gas-phase dissociation TeCl(NHtBu) → Te(NHtBu) + Cl / PBE0-D3(BJ)//ωB97X-D3(BJ) (remark: not checked against measurements) / bond dissociation energy (BDE) at 0 K: 2.78 eV
ScCl₃(tetrahydrofuran) → ScCl₃ + tetrahydrofuran, isolated molecules, thf: tetrahydrofuran / ωB97M-V//ωB97X-D3(BJ) (remark: not checked against measurements) / bond dissociation energy (BDE) at 0 K: 1.67 eV
gas-phase dissociation CrO2H(NMe2) → CrO2H + NMe2 / r2SCAN-D4//ωB97X-D3(BJ) (remark: not checked against measurements; the double hybrid and the other functionals disagree) / bond dissociation energy (BDE) at 0 K: 3.45 eV
the gas-phase dissociation Hf(NMe2)3(OSiH3) → Hf(NMe2)3 + SiH3O / ωB97M-V//ωB97X-D3(BJ) (remark: not checked against measurements) / bond dissociation energy (BDE) at 0 K: 6.21 eV
the gas-phase dissociation SeH(hmds) → SeH + hmds, hmds: bis(trimethylsilyl)amido / r2SCAN-D4//ωB97X-D3(BJ) (remark: not checked against measurements) / bond dissociation energy (BDE) at 0 K: 2.34 eV
gas-phase dissociation SnCl2(NEtMe) → SnCl2 + NEtMe / CCSD(T)//ωB97X-D3(BJ) (remark: not checked against measurements) / bond dissociation energy (BDE) at 0 K: 1.07 eV
the gas-phase dissociation PdMe2(PMe3) → PdMe2 + PMe3 / ωB97M-V//ωB97X-D3(BJ) (remark: not checked against measurements) / bond dissociation energy (BDE) at 0 K: 1.28 eV
the gas-phase dissociation Nb(O)HEt2 → NbHEt2 + O / r2SCAN-D4//ωB97X-D3(BJ) (remark: not checked against measurements) / bond dissociation energy (BDE) at 0 K: 7.80 eV
the gas-phase dissociation SiMe3(CH2tBu) → SiMe2(CH2tBu) + CH3 / CCSD(T)//ωB97X-D3(BJ) (remark: not checked against measurements) / bond dissociation energy (BDE) at 0 K: 3.88 eV
gas-phase dissociation Ta(CH2SiMe3)Cl4 → TaCl4 + CH2SiMe3 / ωB97M-V//ωB97X-D3(BJ) (remark: not checked against measurements) / bond dissociation energy (BDE) at 0 K: 2.55 eV
gas-phase dissociation Si(GeH3)(NMe2)3 → Si(NMe2)3 + GeH3 / ωB97M-V//ωB97X-D3(BJ) (remark: not checked against measurements) / bond dissociation energy (BDE) at 0 K: 3.25 eV
MoF₄(SH) + F channel of gas-phase MoF₅(SH) dissociation / CCSD(T)//ωB97X-D3(BJ) (remark: not checked against measurements; some of this molecule's thresholds have a large triples correction) / bond dissociation energy (BDE) at 0 K: 3.05 eV
the gas-phase dissociation [MgF2]2 → MgF2 + MgF2 / CCSD(T)//ωB97X-D3(BJ) (remark: not checked against measurements) / bond dissociation energy (BDE) at 0 K: 2.60 eV
gas-phase dissociation MnCp(OH) → MnCp + OH / CCSD(T)//ωB97X-D3(BJ) (remark: not checked against measurements) / bond dissociation energy (BDE) at 0 K: 4.21 eV
gas-phase dissociation Te(tBu)Cl → Te(tBu) + Cl / ωB97M-V//ωB97X-D3(BJ) (remark: not checked against measurements) / bond dissociation energy (BDE) at 0 K: 2.72 eV
gas-phase dissociation GeH3(NEt2) → GeH3 + NEt2 / CCSD(T)//ωB97X-D3(BJ) (remark: not checked against measurements) / bond dissociation energy (BDE) at 0 K: 3.04 eV
cleavage of the Mo(CO)₅–pyridine dative bond in gas-phase Mo(CO)₅(py), giving Mo(CO)₅ + pyridine, py: pyridine / r2SCAN-D4//ωB97X-D3(BJ) (remark: not checked against measurements) / bond dissociation energy (BDE) at 0 K: 1.45 eV
gas-phase dissociation Co(iPr-amd)2 → Co(iPr-amd) + iPr-amd, iPr-amd: N,N'-diisopropylacetamidinato / B2GP-PLYP-D3(BJ)//ωB97X-D3(BJ) (remark: not checked against measurements; spin-contaminated; an electronic state is unsure) / bond dissociation energy (BDE) at 0 K: 4.80 eV
gas-phase dissociation MnCp(CO)(CNMe) → MnCp(CNMe) + CO, CNMe: methyl isocyanide / PBE0-D3(BJ)//ωB97X-D3(BJ) (remark: not checked against measurements; a ground state's spin is unsure) / bond dissociation energy (BDE) at 0 K: 0.90 eV
the gas-phase dissociation Pt(CO)2(NMe3) → Pt(CO)2 + NMe3 / PBE0-D3(BJ)//ωB97X-D3(BJ) (remark: not checked against measurements) / bond dissociation energy (BDE) at 0 K: 0.65 eV
the gas-phase dissociation BCl2(NiPr2) → BCl(NiPr2) + Cl / B2GP-PLYP-D3(BJ)//ωB97X-D3(BJ) (remark: not checked against measurements) / bond dissociation energy (BDE) at 0 K: 4.98 eV
the gas-phase dissociation BMe2(CH2Ph) → BMe2 + CH2Ph / PBE0-D3(BJ)//ωB97X-D3(BJ) (remark: not checked against measurements) / bond dissociation energy (BDE) at 0 K: 3.74 eV
the gas-phase dissociation Cr(C2H4)(CO)5 → Cr(CO)5 + C2H4 / B2GP-PLYP-D3(BJ)//ωB97X-D3(BJ) (remark: not checked against measurements) / bond dissociation energy (BDE) at 0 K: 1.37 eV
the gas-phase dissociation SiBr(NMe2)2 → SiBr(NMe2) + NMe2 / CCSD(T)//ωB97X-D3(BJ) (remark: not checked against measurements) / bond dissociation energy (BDE) at 0 K: 1.97 eV
gas-phase dissociation MnCp(CO)(PF3) → Mn(CO)(PF3) + Cp / r2SCAN-D4//ωB97X-D3(BJ) (remark: not checked against measurements; a ground state's spin is unsure) / bond dissociation energy (BDE) at 0 K: 3.77 eV